crystal & symmetry & system & theory & remark & result & experiment \\
\hline
gallium oxide (Ga2O3) & - & (100) slab, about 12 Å thick & HSE06@PBE & - & electron affinity 4.13 eV & - \\
Mo4TeSe7 & - & nanosheet & PET-OMat-S (machine-learned potential) & doubtful: the cell and its end members may not have kept one structure & E_mix (reference: MoSe2 and MoTe2 sheets of the same type) 4.469 meV per atom & - \\
KCu4S3 & P4/mmm & - & WC & - & DOS within ~0.4 eV of E_F 0.482 states/eV per atom & - \\
WMoAl10 & P312 & - & LDA & - & lattice parameter a 4.851 Å; lattice constant c 8.768 Å & - \\
nickel monosilicide (NiSi) & Pmmn & (010) surface, 6.5 Å film & GGA-PBEsol & - & surface formation energy 1.92 J/m2 & - \\
IrNiGe2 & Pmn21 & (100) surface, 5.4 Å film & GGA-PBE & - & nearest-neighbor distance averaged over all atoms 2.408 Å; film thickness t from the outermost nuclear positions 3.582 Å; separation of the closest pair of atoms 2.368 Å & - \\
rock-salt tantalum carbide & Fm-3m & - & GGA-PBE & - & DOS within ~0.4 eV of E_F 0.317 states/eV per atom & - \\
ZrNiAl(10-10) surface & P-62m & 6.0 Å film & GGA-PBE & - & DOS within ~0.2 eV of E_F 0.944 states/eV per atom & - \\
TiCuAl3 & P3m1 & - & GGA-PBEsol & - & heat of formation -0.13 eV/atom & - \\
CaSrO4(100) surface & I422 & 12.1 Å film & PBE0@PBE & - & theoretical E_g 4.74 eV & - \\
CoCuAl2 & P4/mmm & - & GGA-PBEsol & - & heat of formation -0.43 eV/atom & - \\
Sn2GeC3N8 & Pm & - & LAK & - & electron effective mass 0.24 m_e & - \\
titanium orthosilicate (TiSiO4) & P2 & neutral O vacancy (site 6 of 6), 36-atom cell & GGA-PBE & - & mean radial shift ⟨Δr⟩ of the defect's first neighbours (negative if inward) -0.262 Å; largest atomic shift in the host crystal 0.459 Å & - \\
K2NaCl3 & P-3m1 & substitutional Se on the Cl site (next to 6 K), under +1.5% of biaxial strain in the (0001) plane ({111} on the underlying cubic axes), 8.33% Se & GGA-PBEsol & doubtful & lattice constant c 10.47 Å & - \\
Mg2VBr6 & P-31m & - & GGA-PBEsol & - & isotropic shear modulus μ (Hill approximation) 22.61 GPa; Young's modulus (Voigt–Reuss–Hill average) 58.01 GPa; elastic constant C11 72.09 GPa; elastic constant C12 30.13 GPa; elastic constant C13 32.01 GPa & - \\
Al2TaNbO8 & Cm & substitutional Ge on the Al site (site 1 of 2), 1 in 6 & r²SCAN+D3(BJ)-ATM & doubtful: it includes the strain energy of another functional's geometry & substitutional energy 5.81 eV & - \\
Li2ZnGe2O6 & P2 & - & MACE-MPA-0 (machine-learned potential) & - & atomic volume 14.6 Å³/atom & - \\
Al4PAs2Sb & Pmm2 & neutral Sb vacancy, 32-atom cell & LDA & - & M_tot per cell 0.926 μ_B; largest local magnetic moment (spin contribution) 0.265 μ_B & - \\
rhodium (Rh) & - & (111) surface, 6.6 Å film & PET-MAD-S 1.6 (machine-learned potential) & - & surface formation energy 2.26 J/m2 & - \\
LiTiO2 & I41/amd & substitutional Zr on the Ti site, 1 in 8 & SevenNet-l3i5 (machine-learned potential) & - & substitutional energy 0.18 eV & - \\
Mg2Ag & I4/mmm & - & WC & - & theoretical E_g 0.00 eV & - \\
Al3As2Bi & I-4m2 & (100) surface, 4.2 Å film & RPBE & - & electron affinity 3.23 eV & - \\
Pb4SnSe5 & R-3m & (11-20) surface, 4.4 Å film & GGA-PBE & - & electron affinity 3.30 eV & - \\
Ti4Al2CN & P-3m1 & - & SevenNet-l3i5 (machine-learned potential) & - & heat of formation -0.99 eV/atom & - \\
PbHgSTe & R3m & neutral Pb on the Hg site, 32-atom cell, from the pure elements & PBE+D3(BJ) & doubtful: it includes the strain energy of another functional's geometry & defect formation energy -0.07 eV & - \\
Ga2Te2ClI & P2/m & nanosheet, 3 layers & PBE+D3(BJ) & - & electron effective mass 0.31 m_e & - \\
willemite-II silicon nitride & I-43d & neutral N vacancy, 28-atom cell, N-rich & MACE-MPA-0 (machine-learned potential) & - & defect formation energy 4.32 eV & - \\
NbNiAl2 & I-4m2 & substitutional Si on the Al site (site 2 of 2), 1 in 18 & r²SCAN & - & DOS within ~0.4 eV of E_F 0.783 states/eV per atom & - \\
rock-salt lead telluride & Fm-3m & neutral Te vacancy, 32-atom cell & GGA-PBEsol & - & mean radial shift ⟨Δr⟩ of the defect's first neighbours (negative if inward) -0.122 Å; largest atomic shift in the host crystal 0.449 Å & - \\
body-centered cubic vanadium(311) surface & - & 4.1 Å film & PET-OMat-S (machine-learned potential) & - & surface formation energy 2.62 J/m2 & V (bcc, Im-3m): mean surface energy 2.5 J/m² \\
Cu2InAlO4 & P-3m1 & - & LDA & doubtful: it includes the strain energy of another functional's geometry & heat of formation -1.81 eV/atom & - \\
tungsten mononitride (WN) & P63mc & neutral N vacancy, 36-atom cell, N-rich & PET-OMat-S (machine-learned potential) & - & defect formation energy 1.69 eV & - \\